Computed values

Compound; Symmetry; Method; Rms displacement along one axis at 298 K (Ca) [Å]; Rms displacement along one axis at 298 K (N) [Å]; Rms displacement along one axis at 298 K (S) [Å]
Ca₄N₂S; Cmcm; r2SCAN meta-GGA; 0.088; 0.093; 0.095